Sr3ZnIn2 [P4/mmm] by rev-vdW-DF2 (remark: doubtful: it includes the strain energy of another functional's geometry) => formation energy -0.39 eV per atom
Pd7In [I4/mmm], +3% uniaxial strain along [100] by PET-MAD-S 1.6 (machine-learned potential) (remark: without LO-TO splitting) => highest zone-center phonon frequency 211 cm⁻¹
NbPd3Zn2 [P4/mmm] by HSE06 (remark: doubtful: it includes the strain energy of another functional's geometry) => formation energy -0.61 eV per atom
BaSrAu2Ga2Sn4 [Amm2] by r2SCAN => lowest optical phonon at the zone centre (negative if imaginary) 46.79 cm⁻¹
Y2MoAl3 [R-3m] by HSEsol+SOC => density of states within about 0.2 eV of the Fermi level 0.567 states/eV per atom
MgZn4SeTe4 [Imm2] by LDA => mean electron effective mass 0.10 electron masses
TiS2 [P21/c] by GFN1-xTB (tight binding) => lowest optical phonon at the zone centre (negative if imaginary) 66.08 cm⁻¹
CsAuCdSe2 [Cmme], under biaxial strain of -0.75% in the (001) plane by r2SCAN (remark: without LO-TO splitting) => highest zone-center phonon frequency 228 cm⁻¹